Task: estimate the r2SCAN+U result for quadruple perovskite LaCu₃Fe₄O₁₂.
Answer: 5d orbital population per La atom (occupied states) 1.2, occupied La 5d band center relative to the valence band maximum -3.22 eV, 4f orbital population per La atom (occupied states) 0.2, occupied La 4f band center relative to the valence band maximum -2.12 eV, 3d orbital population per Cu atom (occupied states) 9.0 and occupied Cu 3d band center relative to the valence band maximum -2.77 eV

Q: What does DFT (r2SCAN) give for ZrNb₂Al intermetallic (space group P4/mmm, tetragonal)?
A: The 4d orbital population per Zr atom (occupied states) is 3.1, the Zr 4d-band center vs. E_F (occupied states) is -1.80 eV, the 4d orbital population per Nb atom (occupied states) is 4.3, the Nb 4d-band center vs. E_F (occupied states) is -1.69 eV, the 3p orbital population per Al atom (occupied states) is 2.3 and the Al 3p-band center vs. E_F (occupied states) is -2.31 eV.